{"compound": "(NO₂)H₃F₄", "space_group": "Cm", "method": "rev-vdW-DF2", "net magnetization [Bohr magnetons per atom]": 0.00}